Calculated properties

InGaZnO4 (amorphous), Zn atom (bonded to 5 O at 1.94 to 2.33 Å), defect-free, quenched sample 1
functional: r2SCAN with semicore states
remark: such values missed their lab check; a learned potential made the glass
nuclear quadrupole coupling constant C_Q of ⁶⁷Zn: -18.8 MHz